Computed values

Q: What does GGA-PBEsol give for alpha-zinc pyrovanadate in C2/c, #15 (biaxially strained by +1% in the (001) plane)?
A: The calculated VBM–CBM gap is 2.50 eV.

Q: What does GGA-PBEsol give for GaAl5N5Sb in R3, #146?
A: The calculated VBM–CBM gap is 0.90 eV.

Task: estimate the HSE result for MoCu6Zn in P4/mmm, #123.
Answer: calculated VBM–CBM gap 0.00 eV

Task: estimate the r2SCAN+D3(BJ) result for SOI2 in P21/m, #11.
Answer: calculated VBM–CBM gap 1.44 eV